HSE12s predicts that the (101̄1) facet of Mo₂Al (space group P3̄m1, No. 164) (4.4 Å thick film) has a density of states within about 0.2 eV of the Fermi energy of 0.708 states/eV per atom.
PBEsol gives β-zinc orthoarsenite (remark: doubtful) an orientationally averaged effective hole mass (harmonic average) of 2.875 m0.
LDA gives Co₈Ge₅Si₃ (space group R3, No. 146) a density of states within about 0.4 eV of the Fermi energy of 0.559 states/eV per atom.
HSE06 predicts that the (100) facet of K₂CaSn₂S₄ (space group C2/m, No. 12) (13.0 Å thick film) has an ionization potential (IP) of 4.42 eV.
PET-OMAD-S (machine-learned potential) predicts that the (100) facet of Ta₃V₂C₅ (space group C2/m, No. 12) (4.4 Å thick film) has a surface energy γ of 3.81 J/m2.
PBEsol gives the (100) facet of La₂PdZn (space group P2₁/m, No. 11) (11.1 Å thick film) a density of states within about 0.2 eV of the Fermi energy of 1.007 states/eV per atom.
r2SCAN predicts that Ga₃Al₅N₄P₄ (space group Pm, No. 6) has a unit cell dimension a of 6.151 Å, a b of 3.483 Å and a lattice parameter c of 11.36 Å.
PBEsol predicts that a neutral Nb antisite on the Zr site in HfZrNb₂N₄ (space group P3m1, No. 156) (32-atom supercell) has a density of states within about 0.4 eV of the Fermi energy of 0.289 states/eV per atom.
SOGGA predicts that the (110) surface of Zn2SeTe (space group I-42d) (10.4 Å film) has an ionization potential (IP) of 5.35 eV.
r2SCAN predicts that an Au dopant on a Mg site (site 1 of 2) in Mg₂Cd₆S₃Se₅ (space group Cm, No. 8) (1/4 substitution) has a unit cell dimension a of 28.76 Å, a b of 4.223 Å, a lattice parameter c of 7.323 Å, a doped-site bond distance d_avg, averaged over the 4 nearest neighbours of 2.584 Å and a relative change in mean atomic volume of 0.002 %.
PBEsol gives the (100) facet of Co₅Ag₃ (space group Imm2, No. 44) (3.9 Å thick film) an average nearest-neighbour interatomic distance of 2.374 Å, a slab thickness between the outermost nuclei of 3.046 Å and a minimum distance between any two atoms of 2.119 Å.
PBEsol gives a N dopant on an O site (next to 2 Sb and 1 Sc) in ScSbO₄ (space group C2/c, No. 15) (1/16 substitution) a substitutional energy of 4.77 eV.
HSE12 predicts that a sheet of Ti2Pt3Se10 (space group C2/m) (1 layer) has an EA of 4.61 eV.
LDA gives a neutral Pb vacancy (site 5 of 5) in Pb5SnS5Se (space group Pm) (24-atom cell, from the pure elements) (remark: doubtful: it includes the strain energy of another functional's geometry) an E_f of 2.33 eV.
r2SCAN predicts that a neutral Ti monovacancy (site 2 of 2) in ScTi₂VO₆ (space group R3, No. 146) (40-atom supercell) has an average outward movement of the atoms coordinating the defect site of 0.205 Å and a largest atomic shift in the host crystal of 0.323 Å.
TM gives neutral interstitial H in Y₃AgIn₅ (space group P31m, No. 157) (supercell size: 27 atoms, reference: pure elements) (remark: doubtful: it includes the strain energy of another functional's geometry) an E_f of -0.12 eV.